DFT results

compound & space group & system & functional & remark & result \\
\hline
a shorted capacitor of polar (Pca21) Hf0.5Zr0.5O2 (111) between Pt(111) electrodes & - & 6 cation planes thick, ordered alloy, fcc Pt strained to fit the film, abrupt single-domain model, polarization counted from cubic fluorite, with Nb in place of all the outermost cations and 1/2 O added for each outermost cation at its top interface & RPBE on r2SCAN+rVV10 geometries & not checked against measurements; an electrode reconstructed; rough, as the potential in the film isn't linear & Δ[(φn,top + φn,bottom)/2] between polarization states (up − down) 0.02 eV \\
alpha-cristobalite SiO2 (101) surface carrying 4.9 × 10¹⁴ single silanols/cm² & - & band of the bend of CH bonded to two C and Hf (mixed with the C-C stretch of CH bonded to two C and Hf; the 3rd highest in wavenumber of 7 such; 3 modes per cell) at the reacting site after the step O-H* + Hf(MeCp)2Me(OMe) → O-Hf(MeCp)Me(OMe)* + MeCpH, 1.6 nm² cell & GGA-PBEsol & not checked against measurements; the product may have lower forms; rough, from few k-points & total in-plane IR intensity per cell (both components added) 17 km/mol \\
adsorbed TiF4 on the Si-terminated (111) surface of C54-phase TiSi2 at a CH3 precoverage of 8.8 nm⁻² & - & 1.36 nm² cell & rev-vdW-DF2 & this method missed its lab check on clean surfaces; the surface itself rearranges; may include a further rebuilding of the surface & binding energy to the surface (negative if bound) -0.29 eV; ΔE_ads relative to the clean surface (positive = weaker adsorption) -0.06 eV \\
NH2/NH-terminated β-Si3N4(0001) (6.0 NH2/nm², 6.0 NH/nm²) & - & etch step (*N)SiF3 + COF2(g) → *N(COF) + SiF4(g) (COF2 breaking the last Si-N back bond; once the site has reacted with 2 HF; the site also has a dative bond), 1.50 nm² cell & HSE06-D3(BJ)//r2SCAN+rVV10 with a ωB97M-V cluster correction & not checked against measurements; other bonds change too; the reference surface relaxed to a lower form & relative energy of the separated products (separated reactants = 0) -0.96 eV \\
diamond cubic elemental silicon & - & substitutional In impurity neighboring a substitutional Au impurity (In_Si–Au_Si), charge -1, spin 1/2, about Cs symmetry, nucleus: Au with 3 Si at 2.35 to 2.39 Å and 1 In at 2.74 Å, part of the defect, 2.38 Å from the atom with the most spin & DD-PBE0 on HSE06 geometries & - & spin-up minus spin-down electron count in the atom's Voronoi cell 0.160 electrons \\
HfSiO4 & I41/amd & La on Hf's site next to P on Si's site, charge +1, spin 1/2, about C2v symmetry, nucleus: O with 1 Si at 1.62 Å, 1 Hf at 2.15 Å and 1 La at 2.43 Å, with the most spin, mean of 2 alike & HSE & - & ¹⁷O Fermi contact term -12.9 MHz; anisotropic part b of the ¹⁷O hyperfine interaction (A∥ = a_iso + 2b) -28.3 MHz; CQ(¹⁷O) 4.03 MHz; nuclear quadrupole coupling asymmetry η 0.61; spin-up minus spin-down electron count in the atom's Voronoi cell 0.168 electrons; integrated s spin density inside the atomic PAW sphere 0.003 electrons \\
GaN(0001) with three NH2 and one NH3 per four outermost Ga atoms, one on each & - & C atom (in C5HF6O2, which has no bond to the surface; bonded to H and 2 C) of reacted hexafluoroacetylacetone (enol) (split into C5HF6O2 (with no bond to the surface) and H (on N)), coverage 0.95 per nm² & HSE06 ΔSCF on r2SCAN+rVV10 geometries & its lab check passed, but had no case like this; the slab has an unscreened polarization field; the slab's own field lowers the top's lines by roughly 0.2 eV against the substrate's; other products may be lower & BE(C 1s) relative to E_vac of the surface prior to adsorption (single-line experimental calibration) 288.36 eV \\
an interstitial N2 molecule in amorphous Ga-Zn oxide (Ga:Zn = 1:2) & - & at a site beside a void where it rests at charge 0 as an N2 molecule, with N bonded to Zn at 2.33 Å, and N bonded to no metal, Fermi level at the conduction band minimum, against N2 gas & r²SCAN & a learned potential made the glass; not checked against measurements; without dispersion; one site in one model & E^f (q = 0) 0.19 eV \\
initially pristine α-Al2O3(1-102) after substitution of 2 F for each of 0.8 O atoms per nm² & - & reaction O(surface) + F2(g) → 2 F(surface) + 1/2 O2(g), 1.22 nm² cell & RPBE//r2SCAN+rVV10 & not checked against measurements & mean ΔE_rxn from zero up to this coverage -4.84 eV \\
amorphous InGaZnO_x (In/Ga/Zn molar ratio 2/3/1) & - & Ga atom (bonded to 4 O; to 5 O without the defect; 3.14 Å from the defect) at interstitial H (charge -1; as a hydroxyl; nearest metals In at 2.6 Å, Ga at 2.6 Å, In at 2.7 Å, Ga at 2.8 Å and In at 2.8 Å) & r²SCAN & such values missed their lab check; a learned potential made the glass; metals trap two of the electrons, and in HSE06 such forms are almost never as stable as charge +1; includes a lasting rearrangement of the glass & ⁷¹Ga quadrupole coupling constant (C_Q) -15.7 MHz; asymmetry parameter of the nuclear quadrupole interaction 0.40 \\
a single Ta adatom on Au(111) & - & - & r2SCAN+rVV10 & - & shortest distance to an Au atom at the transition state of the lowest-barrier hop 2.48 Å; saddle-point height over the outermost atom of the clean surface, lowest-energy hopping path 1.59 Å; Bader charge at the transition state of the lowest-barrier hop 1.31 e; absolute Hirshfeld spin moment of the adatom at the saddle point of the easiest hop 1.04 μ_B \\
the reaction Ru(cymene)(chd)* → Ru(cyclo[C(CH(CH3)2)CHCHC(CH2)CHCH])(chd)* + H* on Ru(0001) precovered with 7.5 O per nm² & - & 1.59 nm² cell, chd: 1,3-cyclohexadiene, cymene: p-cymene & harmonic transition-state theory on optB88-vdW//rev-vdW-DF2 & the same calculation in rev-vdW-DF2 missed its lab check on clean surfaces' barriers; any barrier to entering the layer is left out; may be too fast, as any rise to the separated fragments isn't counted & log10 of the reactive uptake coefficient at 300 °C, excluding site blocking by the layer 0.0 \\
tetragonal diplatinum silicide (Pt2Si) & I4/mmm & in tension along [001], other stresses relaxed & r²SCAN & - & true tensile stress at 1% strain 1.70 GPa; true tensile stress at 2.5% strain 4.33 GPa; true tensile stress at 5% strain 8.45 GPa; true tensile stress at 7.5% strain 12.0 GPa; true tensile stress at 10% strain 15.4 GPa; true tensile stress at 12.5% strain 18.7 GPa \\
α-AlF3(01-12) plus one AlF3 unit & - & ligand transfer F* + GeCl4 → Cl* + GeFCl3, which hands Cl to the added Al atom (originally bonded to 5 F), 1.92 nm² cell & r2SCAN+rVV10 & not checked against measurements & energy of adsorption before the reaction step (negative if bound) -0.72 eV; energy of the adsorbed products relative to the separated reactants, before desorption 0.26 eV; reaction energy with the surface in its lowest-energy configuration found, separated reactants to separated products 0.39 eV \\
monoclinic ZrO2 & P21/c & Ir on Zr's site, charge -2, spin 1/2, about C1 symmetry, nucleus: Ir with 4 O at 1.93 to 2.07 Å and 1 Zr at 2.83 Å, part of the defect and with the most spin & PBEsol on HSE06 geometries & transition-metal guests' couplings missed their lab check; this charge is never the stable one; much of the isotropic part may be the PAW potential's error; the PAW potential made test molecules' isotropic parts too large; the orbital term is left out, and may be large; the isotropic part lacks core polarization & A_iso(¹⁹³Ir) -28.0 MHz \\
perovskite BaTiO3 with 2 Pb for Ba in 8 formula units & - & one quasi-random cell, stress-free, space group Cm, pseudocubic axes a ≤ b ≤ c & GGA-PBEsol & not checked against measurements; the cell is polar, so this may be a frozen ferroelectric's response; includes local shifts around the defects & P_ion (formal charges) 28.1 μC cm⁻² \\
bare rutile TiO2(110) & - & ordered monolayer of the thiol C11H22S (R-SH → RS* + H*, R = undec-10-enyl, H* on a surface anion), 5.23 molecules per nm², 2 per cell & r2SCAN+rVV10 on rev-vdW-DF2 geometries & not checked against measurements; sensitive to the slab's thickness; not every molecule is bonded to the surface; protons moved, so the layer isn't quite the equation's product & grafting energy per molecule from the vapour onto the ungrafted surface (favourable when negative) -1.49 eV \\
a free-standing (101) film of 6 cation layers cut from tetragonal (P42/nmc) ZrO2 & - & indexed on a 3.6 × 3.6 × 5.2 Å cell, bare, doped with 2 Sm for Zr and 1 O vacancy per 45 Å² cell, dopants in the outermost cation layer & r2SCAN+rVV10 & not checked against measurements & Sm incorporation energy from bixbyite Sm2O3 with monoclinic ZrO2 formed -0.784 eV per Sm; dopant-induced shift in the vacuum-level step ΔE_vac (dopant side minus far side) -0.59 eV \\
TiN & Fm-3m & Sb migration by the vacancy mechanism, on N's site, paired with a vacancy of N, rich limits set by the pure elements or spontaneous vacancies, ignoring other compounds & r²SCAN & this method missed its lab check; diffusion in real samples may be far faster & activation energy of diffusion with equilibrium vacancies, Ti-rich 2.86 eV; activation energy of diffusion with equilibrium vacancies, N-rich 5.07 eV \\
pristine am-HfO2 surface & - & surface Hf atom (bonded to 5 O, and to S of the adsorbate; 1.7 Å below the adsorbate-free surface's top heavy atom) beside reacted H2S (split into SH (on Hf) and H (on O)), coverage 0.84 per nm² & r2SCAN+rVV10 & one small patch, and a learned potential made the glass; other products may be lower & shortest Hf-O bond distance 2.03 Å; longest Hf-O bond distance 2.23 Å; d(Hf–S_ads) 2.48 Å \\
*MoCl5 + *Si → *MoCl4 + *SiCl on MoSi2(110), tetragonal, Mo/Si-terminated & - & - & harmonic transition-state theory on r2SCAN+rVV10//rev-vdW-DF2 & the same calculation in rev-vdW-DF2 missed its lab check on barriers & common logarithm of the rate constant of the forward reaction in s⁻¹ per site, at 200 °C and unit coverages 4.6; common logarithm of the rate constant of the forward reaction in s⁻¹ per site, at 300 °C and unit coverages 6.0; common logarithm of the rate constant of the forward reaction in s⁻¹ per site, at 400 °C and unit coverages 7.1; log10 kb (s⁻¹ per site, unit coverages) at 300 °C 3.2 \\
bare Cu(110) & - & ordered monolayer of the thiol C4H10S (R-SH → RS* + ½ H2, R = butyl), 4.46 molecules per nm², 2 per cell & rev-vdW-DF2 & without the metal adatoms that real thiolates bind & total number of gauche linkages in the tails 0 per cell; average number of bonds formed with the substrate 2 per molecule; mean molecule–substrate sulfur–copper bond distance 2.24 Å \\
HfZrO4 & Pc & La on Hf's site next to a vacancy of O, polar orthorhombic phase, Hf and Zr in alternate (001) planes, charge 0, spin 1/2, on the O site with 2 Hf and 1 Zr at a mean 2.11 Å, about C1 symmetry, nucleus: Zr with 6 O at 2.04 to 2.23 Å, with the most spin & PBEsol on HSE06 geometries & the isotropic part lacks core polarization & b(⁹¹Zr) (axial hf coupling, A∥ = a + 2b) -14.5 MHz \\
AlN, layered hexagonal, buckling suppressed by constraint, cation-site dopants Mg (8.33%) and Hf (8.33%) & - & clamped to the wurtzite phase's (0001) plane at -2% biaxial strain, one quasi-random Al40Mg4Hf4N48 cell & r2SCAN+rVV10 & - & average effective coordination number of Al 3.3; mean interatomic distance from Al to its bonded neighbors 1.790 Å; average effective coordination number of Mg 3.7; mean interatomic distance from Mg to its bonded neighbors 1.936 Å; average effective coordination number of Hf 4.0; mean interatomic distance from Hf to its bonded neighbors 1.981 Å \\